Calculated properties

formula & system & functional & remark & result \\
\hline
α-cristobalite SiO2(101) with 4.9 single silanols per nm² & reaction O-Hf(C5H5)(NMe2)2* + NH3 → O-Hf(C5H5)(NH2)(NMe2)* + HNMe2 (co-reactant's ligand exchange; following O-H* + HfCp(NMe2)3 → O-Hf(C5H5)(NMe2)2* + HNMe2; the grafted Hf is bonded to one O of the surface), 1.63 nm² cell & transition-state theory on r2SCAN+rVV10 & this method missed its lab check on barriers; a higher saddle may lie on the way; a lower path may exist & log10 of the reaction rate per free site in s⁻¹ from the gas at 1 Torr and 100 °C -3.2; log10 of the reaction rate per free site in s⁻¹ from the gas at 1 Torr and 200 °C -2.1; log10 of the reaction rate per free site in s⁻¹ from the gas at 1 Torr and 300 °C -1.4; log10 of the reaction rate per free site in s⁻¹ from the gas at 1 Torr and 400 °C -0.8; log10 of the rate constant in s⁻¹ from the adsorbed state at 100 °C -1.7; log10 of the rate constant in s⁻¹ from the adsorbed state at 200 °C 1.3 \\
Si(111), with one H on each top Si atom & etch step (*Si)SiCl3 + Cl2(g) → *SiCl + SiCl4(g) (Cl2 breaking the last Si-Si back bond), 1.15 nm² cell & transition-state theory on rev-vdW-DF2//r2SCAN+rVV10 & r2SCAN+rVV10 missed its lab check on barriers; a lower path may exist & log10 of the reaction rate per free site (s⁻¹) from the gas at 1 Torr and 25 °C -10.8; log10 of the reaction rate per free site (s⁻¹) from the gas at 1 Torr and 250 °C -5.2; log10 of the reaction rate per free site (s⁻¹) from the gas at 1 Torr and 600 °C -2.0; log10 of the rate constant (s⁻¹) from the adsorbed state at 25 °C -5.0; log10 of the rate constant (s⁻¹) from the adsorbed state at 250 °C 2.3; log10 of the rate constant (s⁻¹) from the adsorbed state at 600 °C 6.2 \\
Si$_{0.5}$Ge$_{0.5}$(100) (2×1) reconstruction with one H on each atom of the dimers & etch step (*Ge)(*GeH)(*Si)SiH + H2O(g) → (*Ge)(*GeH)(*Si)Si(OH) + H2(g) (H2O replacing H), at a site where one Si atom starts bonded to H at 1.49, Si at 2.36, Ge at 2.40, Ge at 2.45 Å, 1.22 nm² cell & transition-state theory on RPBE//r2SCAN+rVV10 & r2SCAN+rVV10 missed its lab check on barriers; one random arrangement of the alloy & log10 of the reaction rate per free site (s⁻¹) from the gas at 1 Torr and 25 °C -24.5; log10 of the reaction rate per free site (s⁻¹) from the gas at 1 Torr and 250 °C -12.8; log10 of the reaction rate per free site (s⁻¹) from the gas at 1 Torr and 600 °C -6.5 \\